Simulation summary

We ran optB88-vdW on an Ir substitutional on W (IrW) in W-Al compound WAl12 in Im-3 (1 in 4) (remark: doubtful: it includes the strain energy of another functional's geometry) and found that its substitution energy E_sub is -1.61 eV.
When a C substitutional on P (CP) (site 3 of 5) in ordered NbAs0.125P0.875 in Amm2 (1 in 14) is calculated with HSE06, the substitution energy E_sub is 2.76 eV.
When Si substituting for As (site 2 of 2) in In4As3Sb in I-42m (1 in 12) is calculated with N12, the substitution energy E_sub is 1.47 eV.
We ran PBEsol on an O substitutional on N (ON) (site 3 of 7) in scandium indium nitride (Sc4In3N7) in Imm2 (1 in 14) and found that its substitution energy E_sub is -2.44 eV.
We ran r2SCAN on an Au substitutional on Co (AuCo) in Ru-Co-Ag compound Ru6CoAg in P4/mmm (1 in 4) and found that its substitution energy E_sub is 1.01 eV.
We ran PBEsol on a Be substitutional on Cu (BeCu) in B2 CuPd (1 in 16) and found that its substitution energy E_sub is -1.20 eV.
When a Ge substitutional on Sn (GeSn) in Ta-Sn compound TaSn2 in P3_212 (1 in 18) is calculated with r2SCAN, the substitution energy E_sub is -0.22 eV.
We ran r2SCAN on an As substitutional on Sb (AsSb) in nickel tin antimonide (Ni2Sn2Sb) in P-1 (1 in 6) and found that its substitution energy E_sub is -0.09 eV.
When a Sb substitutional on Cu (SbCu) in Pt-Cu-Al compound Pt2CuAl in P4/mmm (1 in 8) is calculated with OFR2 (remark: doubtful: it includes the strain energy of another functional's geometry), the substitution energy E_sub is 1.62 eV.
We ran PBEsol on an In substitutional on Ti (InTi) in Ti-Pd compound Ti2Pd3 in C2/m (1 in 12) and found that its substitution energy E_sub is 0.11 eV.
When a Se substitutional on As (SeAs) in As2BaGe2 in P4_2mc (1 in 16) is calculated with r2SCAN, the substitution energy E_sub is -0.18 eV.
When a S substitutional on P (SP) in barium magnesium phosphide (Ba2MgP2) in Ibam (1 in 12) is calculated with LDA (remark: doubtful: it includes the strain energy of another functional's geometry), the substitution energy E_sub is -1.32 eV.
When As substituting for S (site 2 of 3) in Cd2STe in P3m1 (1 in 9) is calculated with r2SCAN, the substitution energy E_sub is 1.91 eV.
We ran rev-vdW-DF2 on a N substitutional on C (NC) (site 6 of 6) in C6NbSi3Ta2 in P3m1 (1 in 24) (remark: doubtful: it includes the strain energy of another functional's geometry) and found that its substitution energy E_sub is -1.52 eV.
We ran r²SCAN+rVV10 on a P substitutional on As (PAs) in platinum zinc arsenide (Pt5ZnAs) in P4/mmm (1 in 4) and found that its substitution energy E_sub is -0.69 eV.
We ran r²SCAN+SOC on a Hf substitutional on Ta (HfTa) in Ti-Ta-Mo-Al compound TiTaMoAl in P4mm (1 in 8) (remark: doubtful: it includes the strain energy of another functional's geometry) and found that its substitution energy E_sub is -0.02 eV.
When an Ag substitutional on Mg (AgMg) in barium magnesium bismuth fluoride (BaMgBiF) in P4/nmm (1 in 8) is calculated with r2SCAN, the substitution energy E_sub is 1.23 eV.
When As substituting for Si (site 1 of 3) in Ru6ZnSi5 in C2/m (1 in 10) is calculated with PBEsol, the substitution energy E_sub is 1.39 eV.
We ran LDA on a Zr substitutional on Nb (ZrNb) in hafnium niobium carbide (Hf2NbC3) in P-3m1 (1 in 4) (remark: doubtful: it includes the strain energy of another functional's geometry) and found that its substitution energy E_sub is -0.68 eV.
We ran BEEF-vdW on an In substitutional on Ga (InGa) in La-Ni-Ga compound La2Ni2Ga in C2/c (1 in 6) (remark: doubtful: it includes the strain energy of another functional's geometry) and found that its substitution energy E_sub is 0.38 eV.
We ran PBEsol on a La substitutional on Sr (LaSr) in Sr-Pd-Ga compound SrPd2Ga5 in Immm (1 in 4) and found that its substitution energy E_sub is -0.64 eV.
When Sb substituting for C (5-fold site) in rhombohedral Al4C3 in R-3m (1 in 27) is calculated with PBEsol, the substitution energy E_sub is 5.64 eV.
When a Ti substitutional on In (TiIn) in chalcopyrite copper indium telluride (1 in 10) is calculated with HSE06, the substitution energy E_sub is -0.30 eV.
When Mn substituting for W (site 1 of 2) in Ta3W2Mo2P7 in P3m1 (1 in 6) is calculated with r2SCAN, the substitution energy E_sub is 0.77 eV.
We ran r2SCAN on a Mg substitutional on Sn (MgSn) in Ir-Sn compound IrSn in P-3m1 (1 in 18) and found that its substitution energy E_sub is 0.73 eV.
When a Sr substitutional on Ca (SrCa) in Ca-Pd-Zn compound Ca2Pd3Zn in R-3m (1 in 8) is calculated with r2SCAN, the substitution energy E_sub is 0.33 eV.
We ran PET-OMat-S (machine-learned potential) on Ca substituting for Ag (site 2 of 2) in Ag3PS4 in Pmn21 (1 in 12) and found that its substitution energy E_sub is -3.05 eV.
When Mn substituting for Ru in MgRuAs in P4/nmm (1 in 8) is calculated with r2SCAN, the substitution energy E_sub is 0.20 eV.
When a Bi substitutional on S (BiS) (site 1 of 3) in a sheet of S3SnTeZr (1 in 18) is calculated with AM05 (remark: doubtful: it includes the strain energy of another functional's geometry), the substitution energy E_sub is 2.39 eV.
When a Cd substitutional on Sc (CdSc) (site 2 of 2) in scandium lead hafnium oxide (Sc2PbHfO6) in R3 (1 in 8) is calculated with r²SCAN+rVV10, the substitution energy E_sub is 7.64 eV.
When a Ge substitutional on S (GeS) (site 3 of 4) in 6R-tantalum disulfide in R3m (1 in 16) is calculated with vdW-DF2, the substitution energy E_sub is 3.31 eV.
When Cu substituting for Si in PtGaSi in F-43m (1 in 8) is calculated with HSE06, the substitution energy E_sub is 0.60 eV.